First-principles data

CF3COOH over Ir(111) partly covered by a (2×2) O adlayer of one-quarter monolayer in fcc threefold hollows, molecular adsorption, coverage 0.98 nm⁻²; r²SCAN+rVV10 (remark: at best metastable, as a reacted form is lower in r2SCAN+rVV10; a bond of the surface opens); minimum O-Ir distance between adsorbate O and surface Ir 2.02 Å; minimum C-O distance between adsorbate C and surface O 1.32 Å; largest change in C-O bond length on adsorption 0.300 Å; largest change in C-F bond length on adsorption -0.010 Å; largest change in d(C–C) from the free to the adsorbed molecule 0.005 Å
the aqueous equilibrium [Fe(CN)4(H2O)2]⁻ + CN⁻ ⇌ [Fe(CN)5(H2O)]²⁻ + H2O, ligand, in any protonation state: cyanide; r²SCAN-D4/SMD//B3LYP-D4 with no outer waters (remark: the same calculation in ωB97M-V/SMD missed its lab check; the method's mean absolute error on like measurements is 8.8 log units); base-10 logarithm of the binding constant K at 25 °C 15.9
the reaction AlHCl* → AlH* + Cl* on Al/Ni-terminated NiAl(110); harmonic transition-state theory on RPBE//rev-vdW-DF2 (remark: the saddle has no imaginary mode on a rigid slab); log10 of the forward rate coefficient in s⁻¹ at 200 °C 3.1; log10 of the forward rate coefficient in s⁻¹ at 300 °C 4.8; log10 of the forward rate coefficient in s⁻¹ at 400 °C 5.9; log10 of the reverse rate coefficient in s⁻¹ per surface site at 300 °C, for unit coverages of the reacting species 12.2
bare (110) face of RuAl, C atom (bonded to 2 H, C and Al) of intact adsorbed AlEt3, θ = 1.00 nm⁻²; r²SCAN ΔSCF on r²SCAN+rVV10 geometries (remark: its lab check passed, but had no case like this); Fermi-referenced C 1s XPS binding energy calibrated to a single measured peak 283.40 eV
2H-MoS2 (space group P63/mmc) doped with 2.3×10²¹ cm⁻³ phosphorus occupying 6.25% of the sulfur sites, bulk layered compound, periodic impurities in the neutral charge state, lattice vectors from r2SCAN+rVV10 before doping, SOC off; HSE06 on r²SCAN+rVV10 geometries (remark: not checked against measurements); free-hole density normalized to the dopant density (p/N_dop) 1; calculated E_g (undoped host) 1.489 eV
•C≡Si_3 centre near the polar-face 4H-SiC/SiO2 interface, 0.8 Å into the 4H-SiC from interface 2, the C face, (000-1), of 4H-SiC against SiO2, total charge 0, reaction: C-H + HCl → C-Cl + H2; HSE (remark: one path at one site in one model; not checked against measurements); E_a (forward) 6.47 eV; E_TS − E_FS 3.97 eV; energy of reaction (final minus initial state) 2.50 eV
CoSi2, densely packed, square-faceted A step on the (111) facet, CaF₂ structure, non-reconstructed, from vicinal (335) with monolayer steps separated by 11.9 Å terraces, complete Si–Co–Si sandwich on top, step-edge termination with the third lowest PBEsol energy midway between the Si-rich and Co-rich limits, fewest neighbors on Co (4), 1 fewer Si per edge repeat than bulk and terraces account for; LDA on rescaled PBEsol geometries (remark: the same calculation in r2SCAN+rVV10 missed its lab check); step formation energy per period at chemical potentials midway between the elemental limits 1625 meV; E_step per unit length (μ midway between the pure-element limits) 434.6 meV/Å; step energy per repeat unit under Co-rich conditions (Δμ_Co = 0 relative to elemental Co) 1163 meV; step energy per repeat unit under Si-rich conditions (Δμ_Si = 0 relative to elemental Si) 2086 meV
the reaction Ta(HCl)(NH2)* → Ta(NH2)* + HCl* on N-terminated ε-TaN(10-11); optB88-vdW//rev-vdW-DF2 (remark: the same calculation in rev-vdW-DF2 missed its lab check; freeing the products takes more than this barrier; the barrier may be far too high, as the path may not begin at the reactant's lowest pose; a reactant or product has no intact minimum; further bonds break past the saddle); E_a from the adsorbed reactant 0.27 eV
interstitial H in amorphous In-Ga-Zn oxide (In:Ga:Zn = 2:3:1), mean over O sites bonded to 2 In + 1 Ga + 1 Zn; r²SCAN (remark: a learned potential made the glass; not checked against measurements); energy offset from the mean O site, q = +1 0.11 eV
dissociation of adsorbed Rh(CH2CHCH2)(CO)2 into adsorbed Rh(CH2CCH2)(CO)2 and an adsorbed H atom on Si-terminated MnP-type RhSi(011) (axes b < a < c); rev-vdW-DF2 (remark: this method puts whole depositions too far uphill); energy change of the surface reaction, each species adsorbed on its own -0.11 eV
aqueous [Cu(CN)(H2O)3] complex, roughly tetrahedral, singlet, ligand bound by 1 C; ligand, in any protonation state: cyanide; ωB97M-V/SMD//B3LYP-D4 with 12 explicit outer waters; combined IAO charge of all outer-sphere H2O molecules 0.09 e
Rh-on-Rh(111) thermal ALD (precursor: Rh(COD)(acac), reactant: HCOOH), doses: 10 Pa for 2 s then 100 Pa for 10 s, with 5 s purges, acac: acetylacetonate, cod: 1,5-cyclooctadiene; a mean-field microkinetic model on optB88-vdW//rev-vdW-DF2 (worse than guessing on published processes) (remark: this model missed its lab check; the model has no sink for the precursor's carbon, so any that stays limits growth; no growth of Rh, with solid C favoured; that may be false, as this functional puts deposition too far uphill; not yet steady); net Rh GPC at 100 °C 0.00 atoms/nm²
polar orthorhombic (Pca21) ZrO2 with In on 6.25% of the cation sites and Ta on 6.25% of the cation sites, stress-free, one quasi-random Zr28In2Ta2O64 cell; r²SCAN+rVV10; ECN(O) 3.4; average bond length l_av of O 2.138 Å
gaseous 1,2,4,5-C6H2F4⁻, doublet, anion of: 1,2,4,5-tetrafluorobenzene; ωB97X-D3(BJ) (remark: the ion is at best metastable); net charge on each F atom from Hirshfeld population analysis -0.12 e; Hirshfeld charge on each C atom that bears no H -0.04 e; Hirshfeld charge per CH group -0.19 e; Hirshfeld atomic spin population of each F 0.01; Hirshfeld spin population on each C atom that bears no H 0.08; Hirshfeld spin population per CH group 0.31
beta-N4Si3, Ir_i defect, total magnetic moment 0 μB for q = +3 and 1 μB for q = +2; HSE06 + one-dimensional multiphonon theory (remark: the carrier changes its orbital on the way; the repulsion is overstated; such values missed their lab check badly, and real capture can be far faster); hole capture cross-section σ_p at room temperature via direct multiphonon emission, defect charge q = +2 before capture 6.8e-24 cm²; hole capture cross-section σ_p at 450 K via direct multiphonon emission, defect charge q = +2 before capture 9.7e-23 cm²; hole capture coefficient C_p at room temperature by direct multiphonon capture, initial charge state +2 7.9e-17 cm³/s; local Arrhenius activation energy of the cross-section for capturing a hole at charge +2, near 300 K 0.18 eV
amorphous In-Zn-O with In:Zn = 1:2, Zn atom (bonded to 4 O; 3.57 Å from the defect) at an O vacancy holding two H (charge +2; as one H on metal and a hydroxyl; the missing O was bonded to 2 In and 2 Zn; nearest metals Zn at 2.0 Å, In at 2.1 Å, In at 2.6 Å, Zn at 3.0 Å and Zn at 3.0 Å); HSE06 on r²SCAN geometries (remark: such values missed their lab check; a learned potential made the glass); ⁶⁷Zn C_Q 23.2 MHz